Computed values

We ran HSE06@PBE on Zn7GeO8 [Cm] and found that its calculated smallest direct gap is 2.275 eV.